C2Ge2PbSi3 (space group Amm2) was studied in SCAN (remark: doubtful: it includes the strain energy of another functional's geometry), where its heat of formation equals 0.50 eV atom⁻¹.

Within r²SCAN+D4, AsIn3Sb2 (space group C2221) (remark: doubtful: it includes the strain energy of another functional's geometry) is found to have a heat of formation of -0.25 eV atom⁻¹.

Within DFT-r2SCAN, Na2NbO6Ta (space group P4/mmm) (remark: doubtful: it includes the strain energy of another functional's geometry) is found to have a heat of formation of -2.83 eV atom⁻¹.

Within DFT-PBE, Mg5Se4Te (space group I-4m2) is found to have a heat of formation of -1.17 eV atom⁻¹.

Co9Cu5 (space group P3m1) was studied in PET-OMat-S (machine-learned potential), where its heat of formation equals 0.08 eV atom⁻¹.

Within vdW-DF2, Mo2S7SeW2 (space group Pm) (remark: doubtful: it includes the strain energy of another functional's geometry) is found to have a heat of formation of -0.90 eV atom⁻¹.

Zr2SnGeO8 (space group Cmm2) was studied in TPSS (remark: doubtful: it includes the strain energy of another functional's geometry), where its heat of formation equals -2.53 eV atom⁻¹.

AuCu3In4 (space group P2/m) was studied in DFT-PBE, where its heat of formation equals -0.03 eV atom⁻¹.

Mn2NiPdSb2 (space group R3m) was studied in PET-OMat-S (machine-learned potential), where its heat of formation equals -0.24 eV atom⁻¹.

AgKNa2O2 (space group I4mm) was studied in PBE+D3, where its heat of formation equals -1.06 eV atom⁻¹.

Within PET-MAD-S 1.6 (machine-learned potential), AuBiCu3In (space group P-6m2) is found to have a heat of formation of 0.21 eV atom⁻¹.

WMoN2 (space group P3m1) was studied in DFT-PBE, where its heat of formation equals -0.32 eV atom⁻¹.

ZrSiO4 (zirconium silicate) (space group F-43m) was studied in DFT-PBE (remark: doubtful), where its heat of formation equals -2.99 eV atom⁻¹. Experimentally, ZrSiO4 (zircon, I41/amd) has a formation enthalpy of -2034.2 kJ/mol (298 K).

Li2Mn3VO8 (space group Cmc21) was studied in PBE+U, where its heat of formation equals -2.18 eV atom⁻¹.

Within MACE-MPA-0 (machine-learned potential), La4O9Y2 (space group R3) is found to have a heat of formation of -3.60 eV atom⁻¹.

2Ha-tantalum diselenide was studied in r²SCAN+rVV10 (remark: doubtful: it includes the strain energy of another functional's geometry), where its heat of formation equals -0.92 eV atom⁻¹.

Within MACE-MPA-0+D3(BJ) (machine-learned potential), Ga4PAs3 (space group Pmm2) is found to have a heat of formation of -0.34 eV atom⁻¹.

MoN4TiZr2 (space group I-4m2) was studied in DFT (LDA) (remark: doubtful: it includes the strain energy of another functional's geometry), where its heat of formation equals -1.78 eV atom⁻¹.

MoC (molybdenum monocarbide) (space group P63/mmc) was studied in DFT-PBE (remark: doubtful: it includes the strain energy of another functional's geometry), where its heat of formation equals -0.09 eV atom⁻¹. In the lab, MoC (phase not stated) shows a formation enthalpy of -28.5 kJ/mol (298.15 K).

Within DFT-r2SCAN, Ba2CCu2S (space group P-6m2) is found to have a heat of formation of -0.27 eV atom⁻¹.

Within DFT-r2SCAN, O4TiV (space group Pmc21) (remark: doubtful: it includes the strain energy of another functional's geometry) is found to have a heat of formation of -2.92 eV atom⁻¹.

Zr6TiGeO16 (space group C2) was studied in SevenNet-l3i5+D3(BJ) (machine-learned potential), where its heat of formation equals -3.15 eV atom⁻¹.

Within DFT-PBE, Ge3InRh2 (space group Fmm2) is found to have a heat of formation of -0.28 eV atom⁻¹.

Within DFT-PBEsol, Co2NiRuSi8 (space group R3m) is found to have a heat of formation of -0.50 eV atom⁻¹.

Ni2Pd4Ge2Si (space group Pm) was studied in DFT-PBEsol (remark: doubtful: it includes the strain energy of another functional's geometry), where its heat of formation equals -0.53 eV atom⁻¹.

Within MACE-MPA-0 (machine-learned potential), GaGe2SbSe5 (space group P3m1) (remark: doubtful: it includes the strain energy of another functional's geometry) is found to have a heat of formation of -0.29 eV atom⁻¹.

BrIK2 (space group P4/mmm) was studied in PET-MAD-S 1.6 (machine-learned potential), where its heat of formation equals -1.91 eV atom⁻¹.

Within RPBE, BaVO2S (space group P4/mmm) (remark: doubtful) is found to have a heat of formation of -1.96 eV atom⁻¹.

HfPtS2Se2 (space group P2/m) was studied in rev-vdW-DF2, where its heat of formation equals -0.98 eV atom⁻¹.

CdCu4MgO6 (space group Cm) was studied in DFT-PBEsol (remark: doubtful), where its heat of formation equals -0.88 eV atom⁻¹.

Within DFT-r2SCAN, AuPtSn8 (space group C222) is found to have a heat of formation of -0.09 eV atom⁻¹.

Within DFT-PBE, HfNbSi4Ti2 (space group Pmmm) is found to have a heat of formation of -0.45 eV atom⁻¹.